First-principles data

r2SCAN+rVV10 run on clean (100)-oriented TiN surface, Br atom (in Br3Si; bonded to Si) of reacted SiBr4 (split into Br3Si (on Ti) and Br (on Ti)), coverage 0.86 × 10¹⁴ cm⁻² (remark: other products may be lower) finished: bond length Br-Si = 2.24 Å, height above the adsorbate-free surface's top heavy atom = 4.6 Å
B3LYP-D4/C-PCM with no outer waters run on aqueous [Au(C3H4N2)2]⁺ ion, linear, singlet, ligand bound by 2 ring N, protonated at ring N ×2; ligand, in any protonation state: pyrazole finished: N-H bond length of the most positive H = 1.019 Å, zero-point energy = 385.6 kJ/mol, coordination number of Au = 2
LAK ΔSCF on r2SCAN geometries run on In-Ga-Zn oxide (amorphous, 1:1:2 metal atomic ratio), nearest metal to an H on metal at an O vacancy holding one H (charge -1; with two electrons trapped on metals) (remark: not checked against measurements; a learned potential made the glass; without the cell's charged background, about 0.2 eV higher per unit of positive charge; most sites may ionize in a larger cell; some sites include a lasting rearrangement of the glass; most sites are probably less stable than at charge +1) finished: core-level Ga 2p binding-energy shift (relative to its element's mean in the defect-free film, mean over 10 sites where that is Ga) = -0.06 eV, core-level Ga 2p binding-energy shift (relative to its element's mean in the defect-free film, lowest of 10 sites where that is Ga) = -0.29 eV, core-level Ga 2p binding-energy shift (relative to its element's mean in the defect-free film, highest of 10 sites where that is Ga) = 0.39 eV
rev-vdW-DF2 run on AlHF2* → AlF2* + H* on Pt(111) (remark: this method missed its lab check; the saddle is mainly another motion than the bond's breaking) finished: activation barrier from the adsorbed reactant = 0.00 eV, energy of the transition state relative to the gas-phase reactant = -0.90 eV
PBEsol on rescaled r2SCAN geometries run on RhSi (Pnma), Br trapped at a vacancy of Si (remark: not checked against measurements; the lowest interstitial has a host atom off its site, which may take a high barrier to reach; the small cell strains the interstitial, raising its energy) finished: log10 of the vacancies per host atom needed to trap half of the Br (100 °C) = -75.0, log10 of the vacancies per host atom needed to trap half of the Br (400 °C) = -41.4, log10 of the vacancies per host atom needed to trap half of the Br (800 °C) = -25.9
HSE06 hybrid DFT run on zinc-blende BN, complex formed by boron-site carbon and boron-site silicon, charge +1, spin 1/2, about Cs symmetry, nucleus: B with 4 N at 1.55 to 1.60 Å, 2.57 Å from the atom with the most spin, mean of 2 alike (remark: this charge is never the stable one; in a test radical the isotropic part was over 25% off the all-electron value) finished: isotropic ¹¹B hyperfine coupling a = 4.79 MHz, axial ¹¹B hyperfine coupling b (A∥ = a + 2b) = 1.22 MHz
r2SCAN meta-GGA run on O vacancy binding two H atoms in amorphous Ga-Zn-O (Ga:Zn = 1:5) (remark: a learned potential made the glass; not checked against measurements) finished: standard deviation over sites of the lowest single-hop barrier (charge 0, from two H on metals to one H on metal and a hydroxyl) = 0.49 eV, standard deviation over sites of the lowest single-hop barrier (charge 0, from two H on metals to H2) = 0.31 eV
HSE06 on r2SCAN geometries run on amorphous Ga-Zn oxide (Ga:Zn = 5:1), O atom (bonded to 3 Ga and 1 Zn; 3.83 Å from the defect) at interstitial H (charge +1; as a hydroxyl; nearest metals Ga at 2.5 Å, Ga at 2.6 Å, Ga at 3.1 Å, Ga at 3.4 Å and Ga at 3.5 Å) (remark: such values missed their lab check; a learned potential made the glass) finished: quadrupole coupling C_Q of ¹⁷O = 3.92 MHz
r2SCAN+rVV10 run on SiO2(101) (α-cristobalite, 4.9 single silanols/nm²), band of the Si-O stretch of O bonded to Mo and Si (mixed with the Mo-O stretch of O bonded to Mo and Si; one mode per cell) at the reacting site after the step O-MoCl4* + BEt3 → O-MoEtCl3* + BEt2Cl (earlier: MoCl5 binds at O-H and loses Cl as HCl), cell area 1.6 nm² (remark: the product may have lower forms) finished: mean length of the stretching bonds = 1.653 Å, Cartesian force constant between the bond's two atoms (along the bond) = 16.7 eV/Å², share of the named motion in the band = 46 %
HSE06 on r2SCAN geometries run on non-crystalline In-Ga oxide of metal composition In:Ga = 3:1, In atom (bonded to 5 O; 3.57 Å from the defect) at interstitial H (charge -1; as a hydroxyl; nearest metals Ga at 2.4 Å, In at 2.6 Å, In at 2.7 Å, In at 2.8 Å and In at 2.9 Å) (remark: such values missed their lab check, which had only other elements; a learned potential made the glass; metals trap two of the electrons, and in HSE06 such forms are almost never as stable as charge +1; includes a lasting rearrangement of the glass) finished: quadrupole coupling C_Q of ¹¹⁵In = 330 MHz
LDA on r2SCAN+rVV10 geometries run on N substituting for O at the 180° domain wall on (010) in ferroelectric orthorhombic (Pca2_1) ZrO2, same tetragonal distortion in both domains, no polar-layer offset, q = -1, defect at nonpolar parent coordinates (0.25, 0.75, 0.25), 3-coordinate O site, 54 Å² of DW per defect, DW motion without O leaving its cation tetrahedron (remark: not checked against measurements; the wall slides freely from some places; uncorrected for its images' field, which can attract the wall) finished: highest overall climb for the wall to pass the defect (easier direction) = 0.587 eV, highest overall climb for the wall to pass the defect (harder direction) = 0.593 eV
DD-PBE0 on HSE06 geometries run on HfZrO4 (Pc), hafnium-site tantalum, polar orthorhombic phase, Hf and Zr in alternate (001) planes, charge 0, spin 1/2, about C1 symmetry, nucleus: O with 1 Ta at 2.12 Å, 2 Zr at 2.15 to 2.25 Å and 1 Hf at 2.25 Å, 2.12 Å from the atom with the most spin finished: isotropic ¹⁷O hyperfine coupling a = 1.23 MHz, axial ¹⁷O hyperfine coupling b (A∥ = a + 2b) = -3.52 MHz, quadrupole coupling eQVzz/h of ¹⁷O = 0.90 MHz, net spin on the atom (in its Voronoi cell) = 0.040 electrons
r2SCAN ΔSCF on r2SCAN+rVV10 geometries run on fluorinated monoclinic HfO2(001), with 7.6 bridging F per nm², O atom (bonded to H and C; donating an H bond to O) of intact adsorbed acetylacetone (enol), coverage 0.95 per nm² (remark: its lab check passed, but had no case like this; one of several forms of this termination; the surface is metastable, as it has a lower form) finished: core-level O 1s binding energy (from the vacuum level of the adsorbate-free surface, calibrated to one measured line) = 539.62 eV, core-level O 1s binding-energy shift (relative to the substrate's own line) = 3.18 eV, initial-state part of the O 1s shift (relative to the substrate's own line) = 1.75 eV, final-state (screening) part of the O 1s shift (relative to the substrate's own line) = 1.43 eV
r2SCAN+rVV10//rev-vdW-DF2 run on atomic N adsorbed on Ir(111) precovered with 1.9 (Cp) per nm², 1.61 nm² cell (remark: the same calculation in rev-vdW-DF2 missed its lab check on clean surfaces; the layer has a lower arrangement that the search missed; the clean surface's cell may differ in width) finished: change in adsorption energy from the clean surface (positive if weaker) = 0.08 eV
r2SCAN ΔSCF on r2SCAN+rVV10 geometries run on uncovered (0001) face of cobalt, surface Co atom (bonded to 9 Co, and to N of the adsorbate; 0.2 Å above the adsorbate-free surface's top heavy atom; one of 2 alike) beside intact adsorbed benzotriazole, coverage 1.19 × 10¹⁴ cm⁻² (remark: its lab check passed, but had no case like this; about the mean of a spin-split line) finished: core-level Co 2p3/2 binding-energy shift (relative to the substrate's own line) = -0.07 eV, initial-state part of the Co 2p3/2 shift (relative to the substrate's own line) = -0.14 eV, final-state (screening) part of the Co 2p3/2 shift (relative to the substrate's own line) = 0.07 eV
HSE06 on r2SCAN+rVV10 geometries run on polar orthorhombic (Pca21) HfO2 with Sr on 6.25% of the cation sites and W on 6.25% of the cation sites, stress-free, one quasi-random Hf28Sr2W2O64 cell, lowest unconstrained path found for polarization reversal in 32 formula units (remark: the saddle is unconfirmed) finished: calculated band gap (at the transition state) = 4.09 eV
harmonic transition-state theory on rev-vdW-DF2 run on reaction Ti(N(CH3)2)2Cl2* → Ti(CH3NCH2)(N(CH3)2)Cl2* + H* on Si-terminated C54-TiSi2(111) precovered with 3.7 N(CH3)2 per nm², surface cell area 1.36 nm² (remark: this method missed its lab check on clean surfaces' barriers; may be too fast, as any rise to the separated fragments isn't counted) finished: log10 of the forward rate constant in s⁻¹ (200 °C) = -3.5, log10 of the forward rate constant in s⁻¹ (300 °C) = -0.8, log10 of the forward rate constant in s⁻¹ (400 °C) = 1.2, log10 of the reaction probability per collision from the gas (300 °C, if the layer doesn't block it) = -14.5
r2SCAN+rVV10 run on PH3 on the fluorinated (0001) surface of wurtzite ZnO, bridging F density 5.6 nm⁻², undissociated, 0.92 molecules/nm² (remark: the slab has an unscreened polarization field; a bond of the surface opens) finished: shortest bond from adsorbate P to surface Zn = 2.38 Å, largest change in P-H bond length on adsorption = -0.015 Å
DD-PBE0 on HSE06 geometries run on 4H-SiC (P63mc), Si on C's site next to Ti on Si's site, 4H polytype, charge +1, spin 1/2, on the quasi-cubic site of C and the quasi-cubic site of Si, about C3v symmetry, nucleus: Ti with 4 C at 1.97 to 2.16 Å and 4 Si at 2.49 to 2.57 Å, part of the defect, 2.49 Å from the atom with the most spin (remark: transition-metal guests' couplings missed their lab check; the orbital term is left out, and may be large) finished: axial ⁴⁷Ti hyperfine coupling b (A∥ = a + 2b) = -6.06 MHz
LC-ωPBE-D3(BJ)/SMD//B3LYP-D4 run on the aqueous oxidation of the In-Sb bond of In(OH)2(H2O)-SbH2 (a cluster model of InSb) by Br2, 3 further explicit waters, etchant at 1 mol/L, multistep oxidation (remark: this method missed its lab check; includes the metal's uptake of water; the metal may hold too few waters) finished: Gibbs energy of the first intermediate relative to the separated reactants (with the bond whole and no new group other than water on the metal after the oxidant has split, 25 °C) = -193.2 kJ/mol, Gibbs energy of the second intermediate relative to the separated reactants (with the bond whole and no new group other than water on the metal after the oxidant has split, 25 °C) = -212.7 kJ/mol, Gibbs energy of the third transition state relative to the separated reactants (In-Sb breaks, 25 °C) = -182.5 kJ/mol, Gibbs energy of the product complex relative to the separated reactants (25 °C) = -290.6 kJ/mol
rev-vdW-DF2 on r2SCAN+rVV10 geometries run on single Sr atom on free-standing graphene with a six-atom vacancy (one ring removed) whose 6 edge atoms are each terminated by one F (remark: not checked against measurements; a trap on the path costs more to leave; leaving the opening costs more) finished: barrier to pass through the sheet from where it lands = 0.19 eV
LDA + Kubo-Greenwood on PBEsol geometries run on Rh (Fm-3m), randomly distributed substitutional In on Rh sites, 2.9 defects per 100 lattice sites, static lattice, directionally averaged finished: residual resistivity = 9.8 μΩ cm, residual resistivity per defect concentration = 3.4 μΩ cm per % of sites
r2SCAN+rVV10 run on sphalerite-structure ZnS:Ca (16.7 at.% of cations), zero stress, one Zn40Ca8S48 special quasirandom structure (SQS) finished: volume per cation site = 41.65 Å³
HSE06 on r2SCAN geometries run on non-crystalline In-Ga oxide of metal composition In:Ga = 1:1, Ga atom (bonded to 4 O; 2.82 Å from the defect) at an O vacancy holding one H (charge +1; as H on metal; the missing O was bonded to 1 In and 2 Ga; nearest metals Ga at 1.9 Å, In at 2.3 Å, Ga at 2.8 Å, In at 3.5 Å and In at 3.6 Å) (remark: such values missed their lab check; a learned potential made the glass) finished: quadrupole coupling C_Q of ⁷¹Ga = 23.8 MHz
HSE06 hybrid DFT run on B-Nb2O5 (C2/c), Cd on Nb's site finished: distance from the Cd atom to its nearest neighbour, O (charge +3) = 2.10 Å, displacement of the Cd atom from the lattice site (charge +3) = 0.16 Å, distance from the Cd atom to its nearest neighbour, O (charge +2) = 2.11 Å, displacement of the Cd atom from the lattice site (charge +2) = 0.40 Å, distance from the Cd atom to its nearest neighbour, O (charge +1) = 2.15 Å, displacement of the Cd atom from the lattice site (charge +1) = 0.25 Å
RPBE on r2SCAN geometries run on Ni2Al3 (P-3m1), tantalum diffusing by the vacancy mechanism, replacing aluminum, with an aluminum-site vacancy as its partner (remark: the same calculation in r2SCAN missed its lab check) finished: activation energy of diffusion at a fixed vacancy concentration = 0.66 eV
harmonic transition-state theory on RPBE//rev-vdW-DF2 run on the reaction Hf(NH2)I4* → HfI4* + NH2* on Hf/N-terminated HfN(100) finished: log10 of the forward rate constant in s⁻¹ (200 °C) = 1.3, log10 of the forward rate constant in s⁻¹ (300 °C) = 3.3, log10 of the forward rate constant in s⁻¹ (400 °C) = 4.7, log10 of the backward rate constant in s⁻¹ (300 °C, per site at unit coverages) = 4.9
r2SCAN+rVV10 run on H-covered Si(110) with one adatom bound to each topmost Si, etch step (*Si)(*SiH)2SiH + H2O2(g) → (*SiH)2SiH(OH) + *Si(OH) (H2O2 breaking the Si-Si back bond), 1.25 nm² surface cell finished: zero-point correction to the reaction energy (from the separated reactants to the product) = 0.05 eV
r2SCAN meta-GGA run on θ-Al2O3 (C2/m), complex formed by aluminum-site gallium and the hydrogen interstitial, charge -1, C1 symmetry, local vibrational mode: the 2nd highest of 3 finished: harmonic wavenumber = 1814 cm-1, harmonic wavenumber (D in place of the defect's H) = 1302 cm-1
DFT (PBEsol) run on stepped Al(100) surface with a single Mo adatom at a close-packed step (remark: the same calculation in r2SCAN+rVV10 missed its lab check on barriers; the adatom is metastable, as it's lower once it enters or rearranges the surface; it may sink or react before it hops; functionals disagree on its spin) finished: hopping barrier along the step's foot = 0.373 eV, barrier for descending the step by a hop, from its upper edge = 2.295 eV, barrier for descending the step by exchange, from its upper edge = 0.014 eV
r2SCAN meta-GGA run on PtAl2 (Fm-3m), fluorite phase, (001)[110] shear deformation with the remaining strain components free to relax (remark: past the first instability in r2SCAN) finished: shortest Al-Al distance (among the unstrained crystal's neighbours, at the highest stress) = 2.68 Å, longest Al-Al distance (among the unstrained crystal's neighbours, at the highest stress) = 3.61 Å, shortest Pt-Al distance (among the unstrained crystal's neighbours, at the highest stress) = 2.44 Å, longest Pt-Al distance (among the unstrained crystal's neighbours, at the highest stress) = 2.94 Å
r2SCAN meta-GGA run on wurtzite AlN (P63mc), As on Al's site, charge -1, 1 unpaired electron finished: displacement of As from the lattice site = 0.38 Å